DFT results

Formula; Symmetry; Theory; Result
Na2TlPuF6; R3; DFT-r2SCAN; saturation magnetisation μ_0M_s 0.35 T
YMgAu2Al2; P-3m1; DFT-r2SCAN; "absorption cross section per unit volume of a small sphere in water from 400 to 700 nm 21 μm²/μm³; absorption cross section per unit volume of a small sphere in water from 700 to 1350 nm 5.6 μm²/μm³"
La₄Sr₂As₃N₂; I4/mmm; r2SCAN+rVV10; "Sr 4d PDOS at EF (states/eV/Sr atom) 0.044; La 5d PDOS at EF (states/eV/La atom) 0.50; La 4f PDOS at EF (states/eV/La atom) 0.041; As 4s PDOS at EF (states/eV/As atom) 0.001; As 4p PDOS at EF (states/eV/As atom) 0.070; N 2p PDOS at EF (states/eV/N atom) 0.024"
MgZr2Ru5Si2; P4/mbm; DFT-r2SCAN; "distance between the nearest ruthenium and silicon atoms 2.32 Å; distance between the nearest magnesium and ruthenium atoms 2.70 Å; distance between the nearest zirconium and silicon atoms 2.73 Å"
SnCaLi₂S₄; I-42m; DFT-r2SCAN; energy separation ΔE to the next valence band 0.42 eV
C₉H₁₄Br₅Cu₂N; P-1; r2SCAN+rVV10 shifted to the HSE06 gap; "refractive index at 589 nm in a direction 31° from the a axis 1.05; index of refraction at 589 nm along a principal axis tilted 40° from b 1.73; 589 nm refractive index for polarization 27° off the c-axis 2.23"
Pt2Cu3; C2/m; DFT-r2SCAN; "DOS at the Fermi level (SOC included) 0.52 per eV per atom; cohesive energy per atom with spin-orbit coupling (SOC) 4.52 eV per atom"
Mo₂Ca₅N₇; P-1; DFT-r2SCAN; calculated band gap 1.5 eV
CoMn₃Ta₄; Pmmm; DFT-r2SCAN; Fermi-level density of states 0.29 per eV per atom
Y2CuGa3; Fmmm; DFT-r2SCAN; "wavelength of the dip in R(λ) 510 nm; R_min at the reflectivity dip 37 %"
C₇H₁₄CdN₂O₁₁P₂; P-1; r2SCAN+rVV10; heat of formation -0.9 eV per atom
SnIn₂SrBr₆; R3; r2SCAN+rVV10; electron effective mass m* 1.20 m_e